First-principles data

According to r2SCAN, the (2 1 1) tetragonal intermetallic Ir5Sn7 surface (space group I4mm, No. 107) (outermost layer Sn, subsurface IrSn2) has a work function Φ of 4.57 eV. At the HSE06 level, the (1 0 0) orthorhombic TiGeO4 surface (space group Cmmm, No. 65) (outermost layer O, subsurface TiGeO2, from the bulk band edges) shows an electron affinity (EA) of 5.73 eV.